Calculated properties

[DFT-LDA] Ti3MoSe4Te4 [P3m1, #156]: density of states within about 0.4 eV of the Fermi energy = 0.604 states/eV per atom
[vdW-DF-cx] TiS [P-6m2, #187], hafnium atom occupying a titanium lattice site (Hf_{Ti}), on 1 of 18 sublattice sites: density of states within about 0.4 eV of the Fermi energy = 0.330 states/eV per atom